* Y2N (R-3m): r2SCAN weight gain in the first step of copper uptake 33.1 %
* TaBaO3 (Pm-3m): r2SCAN weight gain in the first step of copper uptake 4.3 %
* Ni2Zr2Si3 (C2/m): r2SCAN weight gain in the first step of copper uptake 12.4 %